Computed values

AgCu in C2/m was studied in r2SCAN, where its formation energy from the elements equals 0.10 eV per atom.
ordered PdGe0.5Si0.5 in Pmc21 was studied in PBEsol, where its formation energy from the elements equals -0.55 eV per atom.
Cu2Ag2In3Sn in Pmm2 was studied in r2SCAN (remark: doubtful: it includes the strain energy of another functional's geometry), where its formation energy from the elements equals 0.06 eV per atom.
Within PET-OMat-S+D3(BJ) (machine-learned potential), ordered BiSbSe0.5Te2.5 in Pm is found to have a formation energy from the elements of -0.19 eV per atom.